According to DFT-r2SCAN, NbNi3 (space group Pmmn, no. 59) (-1.6% biaxial strain in the (010) plane) has a DOS within ~0.2 eV of EF of 0.634 states/eV per atom, a strain energy per atom of 8.253 meV per atom and an average in-plane normal stress (+ tensile, − compressive) of -6.950 GPa.

At the GFN1-xTB (tight binding) level, CSi3 (space group Imm2, no. 44) shows a DOS within ~0.2 eV of EF of 0.240 states/eV per atom.